DFT results

Within HISS, the O-site N dopant in low-density a-InGaZnO₄ (4.75 g/cc) (O site, originally CN = 3 with r(O–Ga) = 1.83, 1.85 Å and r(O–Zn) = 1.90 Å) (remark: a learned potential made the glass; not checked against measurements, and a related check on crystals missed; one site in one model) is found to have a reaction energy for filling the oxygen vacancy with ½N₂ (charge state 0 → -1, Fermi level at the CBM, negative if favorable) of 0.15 eV and a reaction energy for filling the oxygen vacancy with ½N₂ (charge state +2 → -1, Fermi level at the CBM, negative if favorable) of -1.24 eV.
An ordered alloy formed by replacing 1 out of every 8 Ga atoms with C in gallium arsenide [F-43m] (Ga₇CAs₈ (F-43m), uncharged cell, stretched in the [111] direction with all other strains free to relax) was studied in r2SCAN (remark: the structure may change to another form before the highest stress; run without spin, though a magnetic state lies lower at the highest stress), where its lateral strain normal to both the tensile axis and [1-10] at 11.6% elongation equals -1.6 %, its lateral strain normal to both the tensile axis and [1-10] at 11.9% elongation equals -1.7 %, its lateral strain normal to both the tensile axis and [1-10] at 12.5% elongation equals -1.6 %, its lateral strain normal to both the tensile axis and [1-10] at 15% elongation equals -1.7 %, its lateral strain normal to both the tensile axis and [1-10] at 17.5% elongation equals -1.7 % and its lateral strain normal to both the tensile axis and [1-10] at 20% elongation equals -1.8 %.
the gas-phase dissociation RhCp(C2Me2) → Rh(C2Me2) + Cp (C2Me2: 2-butyne) was studied in ωB97M-V//ωB97X-D3(BJ) (remark: not checked against measurements), where its bond dissociation energy D_0 equals 3.70 eV.
Within transition-state theory on optB88-vdW//r2SCAN+rVV10, the reaction N-H* + SiMe3(NMe2) → N-SiMe3* + HNMe2 (SiMe3(NMe2) = (dimethylamino)trimethylsilane) on amino-functionalized HfO₂(001) (monoclinic phase, μ-NH₂ coverage 3.8/nm², μ-OH coverage 3.8/nm²) (1.06 nm² supercell, gas pressure 10 Pa) (remark: r2SCAN+rVV10 missed its lab check on sticking probabilities; a lower path may exist; the slab has a lower form) is found to have an Arrhenius activation energy of the reaction from the adsorbed state at 250 °C of 1.52 eV, a log10(k/s⁻¹) from the adsorbed state at 250 °C of -3.8, a log k_b (base 10, backward reaction, s⁻¹) at 250 °C of -4.1 and a log10 of the reaction probability per impingement at T = 250 °C of -14.4.
Randomly distributed substitutional Si on Rh sites in rhodium silicide [Pnma] (concentration 12% on the rhodium sublattice, 6.0 per 100 sites overall) was studied in PBEsol (remark: a cell changed shape, which a film might not allow), where its typical spacing from one rhodium atom to the closest other rhodium atom equals 2.82 Å, its typical d_NN(Rh→Si) equals 2.36 Å and its typical spacing from one silicon atom to the closest other silicon atom equals 2.60 Å.
Within r2SCAN+rVV10, the reaction (O)2GaEt* + H2O → (O)2Ga(OH)* + C2H6 (co-reactant's ligand exchange; following O-H* + GaEt3 → O-GaEt2* + C2H6 and then O-H* + O-GaEt2* → (O)2GaEt* + C2H6; the grafted Ga is bonded to two O and two OH of the surface) on hydroxylated β-Ga2O3(010), with 5.8 terminal OH and 5.8 bridging OH per nm² (1.37 nm² cell) (remark: this method missed its lab check on barriers; a higher saddle may lie on the way; the barrier may be largely the molecule's release from another site) is found to have a barrier height referenced to the adsorbed state of 1.37 eV, a ΔE_TS with reactants at infinite separation as reference of 0.15 eV and a reverse reaction barrier relative to the adsorbed product state of 1.06 eV.
N in an interstitial site of the Σ3 (112)[1-10] symmetrical tilt boundary in CsCl-structured NiAl (one impurity atom per 0.80 nm²) was studied in r2SCAN (remark: not checked against measurements), where its Rice-Wang change in work of separation per solute atom, solute at its most stable site on either fracture surface (negative if embrittling) equals -1.11 eV, its ΔW_sep (solute at its lowest-energy fracture-surface site) equals -0.22 J m⁻² and its free surface segregation energy E_seg (bulk NiAl interstitial reference, solute in its lowest-energy site on either fracture surface, exothermic negative) equals -1.79 eV.
The Holt-type inversion domain boundary on (10-10) in indium phosphide [P6₃mc] (with an in-plane translation away from the ideal structure) was studied in r2SCAN, where its normal displacement across the fault (positive for expansion) equals 0.057 Å.